Calculated properties

Mg$_{2}$Pd$_{8}$As (space group P4/mmm)
functional: r²SCAN
mean Bader basin volume (Mg): 5.4 Å³
mean Bader basin volume (Pd): 18.3 Å³
mean Bader basin volume (As): 13.9 Å³

Hf$_{6}$CoSi$_{2}$ (space group P-62m)
functional: r²SCAN
mean Bader basin volume (Hf): 16.5 Å³
mean Bader basin volume (Co): 19.7 Å³
mean Bader basin volume (Si): 23.5 Å³

LaAtBr$_{2}$ (space group P2$_{1}$/m)
functional: r²SCAN+rVV10
mean Bader basin volume (La): 21.6 Å³
mean Bader basin volume (At): 49.2 Å³
mean Bader basin volume (Br): 32.5 Å³

Sc$_{2}$Co$_{2}$Si$_{2}$C (space group C2/m)
functional: r²SCAN
mean Bader basin volume (Sc): 10.5 Å³
mean Bader basin volume (Co): 13.2 Å³
mean Bader basin volume (Si): 17.3 Å³
mean Bader basin volume (C): 12.2 Å³

Cr$_{3}$CoP$_{4}$ (space group Pm)
functional: r²SCAN
mean Bader basin volume (Cr): 9.6 Å³
mean Bader basin volume (Co): 10.2 Å³
mean Bader basin volume (P): 16.5 Å³

C$_{22}$H$_{28}$K$_{2}$O$_{14}$ (space group P-1)
functional: r²SCAN+rVV10
mean Bader basin volume (K): 20.1 Å³
mean Bader basin volume (H): 3.7 Å³
mean Bader basin volume (C): 10.0 Å³
mean Bader basin volume (O): 18.1 Å³

GaBr$_{2}$ (space group Pnna)
functional: r²SCAN+rVV10
mean Bader basin volume (Ga): 18.3 Å³
mean Bader basin volume (Br): 36.7 Å³

CdH$_{2}$SCl$_{2}$ (space group Cmc2$_{1}$)
functional: r²SCAN+rVV10
mean Bader basin volume (Cd): 17.6 Å³
mean Bader basin volume (H): 5.2 Å³
mean Bader basin volume (S): 25.4 Å³
mean Bader basin volume (Cl): 30.1 Å³

Pb$_{2}$YInS$_{5}$ (space group Cmc2$_{1}$)
functional: r²SCAN+rVV10
mean Bader basin volume (Pb): 24.4 Å³
mean Bader basin volume (Y): 14.4 Å³
mean Bader basin volume (In): 17.2 Å³
mean Bader basin volume (S): 27.9 Å³

KCuCdS2 (space group P2/c)
functional: r²SCAN+rVV10
mean Bader basin volume (K): 21.4 Å³
mean Bader basin volume (Cu): 17.9 Å³
mean Bader basin volume (Cd): 18.6 Å³
mean Bader basin volume (S): 31.3 Å³

Lu2MgS4 (space group Fd-3m)
functional: r²SCAN
mean Bader basin volume (Lu): 13.6 Å³
mean Bader basin volume (Mg): 6.7 Å³
mean Bader basin volume (S): 32.5 Å³

YBi$_{2}$SbO$_{8}$ (space group Cmmm)
functional: r²SCAN
mean Bader basin volume (Y): 13.0 Å³
mean Bader basin volume (Bi): 15.3 Å³
mean Bader basin volume (Sb): 9.4 Å³
mean Bader basin volume (O): 14.8 Å³